First-principles data

[ωB97X-D3(BJ)] gaseous VMe⁻, quartet, anion of: methylvanadium: interatomic distance d(V-C) = 2.149 angstrom
[ωB97X-D3(BJ)] gaseous VMe2, name: dimethylvanadium: V–C distance (center to ligand) = 2.080 angstrom, θ(C–V–C) = 125 deg